First-principles data

Nb2FePtSn2 in I-42d (at 300 K) was studied in r2SCAN meta-GGA, where its phonon thermal conductivity along the a axis equals 9.8 W/(m·K), its phonon thermal conductivity along b equals 9.8 W/(m·K) and its LTC along the c-axis equals 9.1 W/(m·K).
Within r2SCAN meta-GGA, BaVS3 in Cc (at 300 K) is found to have a κ<sub>lat</sub> of 1.2 W/(m·K), a phonon thermal conductivity of the isotopically pure crystal of 1.2 W/(m·K), a lattice thermal conductivity at a crystallite size of 100 nm of 0.98 W/(m·K), a lattice heat diffusivity of 0.74 mm²/s, a volumetric heat capacity at constant volume of 1.58 MJ/(m³ K) and a heat-capacity-weighted anharmonic linewidth-to-frequency ratio in percent of 3.1.
vanadium monoxide (VO) in Pmmn, #59 (at 300 K) was studied in r2SCAN+U, where its κ<sub>lat</sub> equals 63 W/(m·K), its phonon thermal conductivity of the isotopically pure crystal equals 63 W/(m·K), its lattice thermal conductivity at a crystallite size of 100 nm equals 32 W/(m·K), its lattice heat diffusivity equals 19 mm²/s, its volumetric heat capacity at constant volume equals 3.26 MJ/(m³ K) and its heat-capacity-weighted anharmonic linewidth-to-frequency ratio in percent equals 0.54.
Within r2SCAN meta-GGA, PtMgTeO<sub>6</sub> in P4<sub>2</sub>nm, #102 (at 300 K) is found to have a phonon thermal conductivity along the a axis of 24 W/(m·K), a phonon thermal conductivity along b of 24 W/(m·K) and a LTC along the c-axis of 34 W/(m·K).